When RhSn₄ [#142] is calculated with r²SCAN, the net spin moment is 0.00 μ_B/atom.
We ran HSE06 on IrSbTe [#198] and found that its net spin moment is 0.00 μ_B/atom.
We ran r2SCAN+rVV10 on Ge3Te2Se [P-3m1] and found that its net spin moment is 0.00 μ_B/atom.
When SnVO₂ [#12] is calculated with r²SCAN (remark: the magnetic order is undecided), the net spin moment is 0.49 μ_B/atom.
We ran r2SCAN+rVV10 on SrZnSnSe4 [Ama2] and found that its net spin moment is 0.00 μ_B/atom.
We ran HSE06 on V4O7 [P-1] and found that its net spin moment is 0.00 μ_B/atom.
We ran r²SCAN on RbLiS [#129] and found that its net spin moment is 0.00 μ_B/atom.
We ran r²SCAN on EuHg₃ [#194] and found that its net spin moment is 0.00 μ_B/atom.